compound	space group	case	method	remark	result
CuAl4	Immm	-	PET-MAD-S 1.6 (machine-learned potential)	-	mean atomic volume 15 Å^3/atom
hexagonal N2NbTa	P-6m2	neutral vacancy on the niobium sublattice, 36-atom supercell, elemental reference states	PBE	-	E_form 3.5 eV
ZrTiNbN3	Imm2	(010) surface, 8.9 Å film	PBEsol	doubtful: it includes the strain energy of another functional's geometry	E_surf 1.6 J m⁻²
L12 TiPd3	Pm-3m	(111) surface, 8.9 Å film	PBE	-	electronic density of states near the Fermi level (within about 0.2 eV) 0.449 states/eV per atom
orthorhombic perovskite AlO3Sc	-	(001) facet, slab thickness = 7.5 Å	MS2	-	electron affinity (EA) 2.7 eV
trigonal AsB2Sb	P3m1	-	PBE	-	unit-cell parameter a 3.552 Å; cell length c 5.880 Å; mass per unit volume 5.641 g/cm^3; average nearest-neighbor distance ⟨dNN⟩ 2.137 Å; shortest interatomic distance 2.090 Å
triclinic Ga4Ru3	P-1	neutral vacancy on the gallium sublattice (6-fold site), simulation box of 35 atoms	PBEsol	-	electronic density of states near the Fermi level (within about 0.4 eV) 0.733 states/eV per atom
trigonal Hf3N6Nb2Ta	P3m1	vanadium incorporated on the hafnium sublattice (site 1 of 3), 1 out of 12	LDA	-	ΔE_sub 1.5 eV
trigonal C4Ge2Si5Sn	P3m1	nitrogen incorporated on the carbon sublattice (site 4 of 4), 1 out of 12	PBE	-	unit-cell parameter a 3.408 Å; cell length c 17.38 Å; mean distance between the dopant and its 4 nearest neighbours 2.040 Å; relative change in volume per atom 0.280 %
TiNb2CN2	P-3m1	neutral Ti vacancy, 24-atom cell, from the pure elements	PBE	-	E_form 2.7 eV
Nb3Mo3Al2C4	P-3m1	Ti substituting for Mo (6-fold site), 11.1% Ti	PBE	-	electronic density of states near the Fermi level (within about 0.4 eV) 0.426 states/eV per atom
tetragonal Ba2CaNb4O12Sr	I4/mmm	-	MS2	-	electronic density of states near the Fermi level (within about 0.4 eV) 0.246 states/eV per atom
orthorhombic Nb3Si8W	Immm	neutral vacancy on the niobium sublattice (site 1 of 2), simulation box of 36 atoms	PBE	-	mean outward relaxation of the nearest neighbours around the defect -0.067 Å; displacement d_max of the most displaced host atom 0.127 Å
BaSrGa8	C2/m	-	PBE+D3(BJ)	-	theoretical bandgap 0.0 eV
tetragonal GeO4Si	I41md	(110) facet, slab thickness = 6.5 Å	HSE06@PBE	-	electron affinity (EA) 5.1 eV
orthorhombic IrO4Ti	Cmmm	(010) facet, slab thickness = 9.7 Å	PBEsol	-	average nearest-neighbor distance ⟨dNN⟩ 1.930 Å; geometric slab thickness excluding atomic radii 8.964 Å; shortest interatomic distance 1.816 Å